Computed values

Compound & Case & Theory & Remark & Result \\
\hline
perovskite SrTiO$_3$:Ca (4 Ca_Sr per 8 f.u.) & epitaxial (111) film, in-plane biaxial strain of 0%, single quasirandom supercell with P1 symmetry, a ≤ b ≤ c in pseudocubic notation & PBEsol on r2SCAN+rVV10 geometries & not checked against measurements & mean Born effective charge of Ti along a 6.87 e; mean Born effective charge of Ti along b 6.82 e; mean Born effective charge of Ti along c 5.96 e; mean Born effective charge of O along a -3.13 e; mean Born effective charge of O along b -3.12 e; mean Born effective charge of O along c -2.84 e \\
the reaction SiH2* → SiH* + H* on Si-terminated TaSi2(10-12) & - & optB88-vdW//rev-vdW-DF2 & the same calculation in rev-vdW-DF2 missed its lab check & activation barrier from the adsorbed reactant 0.04 eV \\